First-principles data

GGA-PBEsol predicts that orthorhombic Ti₆Nb₃FeCo₂ (Cmmm) has a lattice parameter along the a axis of 4.225 Å, a unit-cell parameter b of 12.63 Å, a unit-cell parameter c of 6.645 Å, a crystal density of 6.928 g/cm3 and an average nearest-neighbor distance of 2.617 Å. r²SCAN gives trigonal PtCu₃Al₆ (P3m1) (+2.4% biaxial strain in the (0001) plane) a lattice parameter along the a axis of 4.256 Å, a unit-cell parameter c of 9.908 Å, a crystal density of 5.850 g/cm3, an average nearest-neighbor distance of 2.462 Å, a shortest Al–neighbor distance in the first coordination shell of 2.410 Å and a distance from aluminum to the furthest atom in its first coordination sphere of 3.110 Å. LDA gives a sheet of CuCl2 a D(E) averaged from about 0.2 eV below to about 0.2 eV above E_F of 1.038 states/eV per atom and a maximum spin magnetic moment on a single atom of 0.000 μ_B. vdW-DF2 gives monoclinic CdBiO₂F (P2₁/m) an electron effective mass m* of 0.92 m_0.